Within r2SCAN+rVV10, Al2GaIn4P7 (No. 44) is found to have a calculated widest gap near the Fermi level of 1.546 eV and a calculated gap between filled and empty levels of 1.546 eV.